SevenNet-l3i5 (machine-learned potential) predicts that Mn₃IrN (P4̄m2, #115) (-2.4% uniaxial strain parallel to [100]) (remark: doubtful) has an elastic strain energy of 3.471 meV per atom and a stress along the uniaxial loading direction (positive for tension) of -4.258 GPa.
PET-OMat-S (machine-learned potential) gives Ta₃Ga₂ (P4/mbm, #127) (ε_biax = +2% in the (110) plane) an elastic strain energy of 12.89 meV per atom and a mean in-plane stress (negative in compression) of 5.847 GPa.
PET-OMat-S (machine-learned potential) gives InGa4AsSb4 (R3m) (-1% biaxial strain in the (0001) plane) an elastic strain energy of 1.756 meV per atom and a mean in-plane stress (negative in compression) of -0.959 GPa.
MACE-MPA-0 (machine-learned potential) gives CoNiGeSi (P2₁, #4) (ε_biax = +3% in the (010) plane) an elastic strain energy of 15.08 meV per atom and a mean in-plane stress (negative in compression) of 6.356 GPa.
DFT (PBE) gives CuPt-ordered GaAlAs₂ (R3m, #160) (+3% uniaxial strain parallel to [11̄00]) an elastic strain energy of 6.752 meV per atom and a stress along the uniaxial loading direction (positive for tension) of 3.051 GPa.
PET-OMat-S (machine-learned potential) gives SrC₂N₂S₂ (C2/c, #15) (-1.6% uniaxial strain parallel to [010]) an elastic strain energy of 0.502 meV per atom and a stress along the uniaxial loading direction (positive for tension) of -0.452 GPa.
PET-MAD-S 1.6 (machine-learned potential) predicts that KLiNb2O6 (C2) (+0.8% biaxial strain in the (001) plane) has an elastic strain energy of 1.169 meV per atom and a mean in-plane stress (negative in compression) of 1.688 GPa.
MACE-MPA-0 (machine-learned potential) gives ScAlN₂ (R3̄m, #166) (ε_biax = +0.5% in the (101̄0) plane) an elastic strain energy of 0.752 meV per atom and a mean in-plane stress (negative in compression) of 2.389 GPa.
PET-MAD-S 1.6 (machine-learned potential) predicts that AlB5N6 (Cm) (-1.2% biaxial strain in the (100) plane) has an elastic strain energy of 4.671 meV per atom and a mean in-plane stress (negative in compression) of -9.593 GPa.
PET-OMAD-S+D3(BJ) (machine-learned potential) gives W₂Mo₂SSe₇ (P3m1, #156) (ε_biax = -2.4% in the (0001) plane) an elastic strain energy of 17.39 meV per atom and a mean in-plane stress (negative in compression) of -6.530 GPa.
SevenNet-0 (machine-learned potential) predicts that cubic perovskite caesium cadmium fluoride (under biaxial strain of +2% in the (001) plane, other dimensions fixed) has an elastic strain energy of 5.679 meV per atom and a mean in-plane stress (negative in compression) of 2.259 GPa.
GFN1-xTB (tight binding) gives Ga2Al3P2As3 (R3m) (+3% uniaxial strain along [1-100]) an elastic strain energy of 5.345 meV per atom and a stress along the uniaxial loading direction (positive for tension) of 2.574 GPa.
MACE-MPA-0 (machine-learned potential) predicts that Hf₂Au₃Ga₃ (Amm2, #38) (-0.8% uniaxial strain parallel to [001]) has an elastic strain energy of 0.138 meV per atom and a stress along the uniaxial loading direction (positive for tension) of -0.333 GPa.
Stillinger-Weber (force field) gives CdZn₃SSe₃ (R3m, #160) (-1% uniaxial strain parallel to [11̄00]) an elastic strain energy of 0.717 meV per atom and a stress along the uniaxial loading direction (positive for tension) of -0.980 GPa.
SevenNet-l3i5 (machine-learned potential) predicts that HfZrO₄ (hafnium zirconate) (Pmmn, #59) (+0.8% uniaxial strain parallel to [100]) has an elastic strain energy of 0.439 meV per atom and a stress along the uniaxial loading direction (positive for tension) of 1.523 GPa.
GFN1-xTB (tight binding) predicts that Ga4P2AsSb (Cm) (+2.25% shear strain between [100] and [010]) has an elastic strain energy of 0.930 meV per atom and a stress in shear of 0.545 GPa.
CHGNet 0.3.0 (machine-learned potential) gives baddeleyite-type titanium(IV) oxide (P2₁/c, #14) (sheared by +3% between the [001] and [010] axes) an elastic strain energy of 0.809 meV per atom and a stress in shear of 0.754 GPa.
SevenNet-l3i5 (machine-learned potential) predicts that AuBe5-type ZrNi₅ (ε_biax = +2.4% in the (111) plane) has an elastic strain energy of 12.77 meV per atom and a mean in-plane stress (negative in compression) of 6.554 GPa.
DFT (PBEsol) predicts that a sheet of WSSe (in-plane strain: +0.8%, biaxial) has an elastic strain energy of 1.836 meV per atom and a mean in-plane 2D stress (positive = tensile) of 1.308 N/m.
MACE-MPA-0 (machine-learned potential) gives Ba₄InNbO₈ (C2/m, #12) (ε_biax = +3% in the (100) plane) an elastic strain energy of 13.67 meV per atom and a mean in-plane stress (negative in compression) of 3.976 GPa.
DFT (r2SCAN) predicts that Mg3Al4 (C2/m) (+2% biaxial strain in the (001) plane, other dimensions held) (remark: doubtful: it includes the strain energy of another functional's geometry) has an elastic strain energy of -0.742 meV per atom.
SevenNet-l3i5 (machine-learned potential) predicts that Sn2GeSi3N8 (Pm) (-3% biaxial strain in the (001) plane) has an elastic strain energy of 20.78 meV per atom and a mean in-plane stress (negative in compression) of -8.729 GPa.
WC predicts that Ba2H3NO6 (P-62m) (+1.2% biaxial strain in the (0001) plane) has an elastic strain energy of 1.199 meV per atom and a mean in-plane stress (negative in compression) of 1.243 GPa.
MACE-MPA-0 (machine-learned potential) predicts that Ru₂Pt (C2/m, #12) (sheared by +6.75% between the [001] and [010] axes) has an elastic strain energy of 32.95 meV per atom and a stress in shear of 10.62 GPa.
MEAM (force field) gives Mn₂CoNi (Pmmm, #47) (ε_biax = -1% in the (001) plane) an elastic strain energy of 1.967 meV per atom and a mean in-plane stress (negative in compression) of -2.733 GPa.
SevenNet-0+D3(BJ) (machine-learned potential) gives Sb₄OSe₄Te (Cm, #8) (ε_biax = -0.5% in the (100) plane) an elastic strain energy of 0.235 meV per atom and a mean in-plane stress (negative in compression) of -0.296 GPa.
MACE-MPA-0 (machine-learned potential) predicts that Mn₂PAs (Pmn2₁, #31) (ε_biax = +3% in the (001) plane) has an elastic strain energy of 13.77 meV per atom and a mean in-plane stress (negative in compression) of 5.239 GPa.
PET-OMat-S (machine-learned potential) gives PtNiGe₂ (Pmn2₁, #31) (sheared by +3.6% between the [010] and [001] axes) an elastic strain energy of 4.908 meV per atom and a stress in shear of 2.823 GPa.
MACE-MPA-0 (machine-learned potential) gives In₃GaN₄ (P6₃mc, #186) (ε_biax = -1% in the (101̄0) plane) an elastic strain energy of 2.081 meV per atom and a mean in-plane stress (negative in compression) of -2.245 GPa.
DFT (PBEsol) predicts that Cu₂ScAlO₄ (P6̄m2, #187) (ε_biax = +1.5% in the (112̄0) plane) has an elastic strain energy of 5.662 meV per atom and a mean in-plane stress (negative in compression) of 5.521 GPa.
PET-OMat-S (machine-learned potential) predicts that Cd₂SSe (P3m1, #156) (under biaxial strain of +2.4% in the (101̄0) plane, other dimensions fixed) has an elastic strain energy of 10.39 meV per atom and a mean in-plane stress (negative in compression) of 2.352 GPa.
MACE-MPA-0 (machine-learned potential) gives Pb₂TiRuO₆ (Pmm2, #25) (ε_biax = +0.8% in the (001) plane) an elastic strain energy of 0.936 meV per atom and a mean in-plane stress (negative in compression) of 1.444 GPa.